{"formula": "hexagonal Sn6Mn6Zr", "sg": "P6/mmm, No. 191", "xc": "r2SCAN meta-GGA", "atomic volume [Å³/atom]": 18.8}
{"formula": "monoclinic Gd5N", "sg": "C2/m, No. 12", "xc": "r2SCAN+rVV10", "incompressibility [GPa]": 48}
{"formula": "tetragonal Sn2InI5", "sg": "I4/mcm, No. 140", "case": "neutral iodine-site vacancy, I-rich", "xc": "r2SCAN+rVV10", "defect formation enthalpy ΔHf [eV]": 1.73}
{"formula": "Ag2O3", "sg": "Fdd2", "xc": "HSE06 hybrid DFT", "first-step weight loss due to O2 release [%]": 12.1}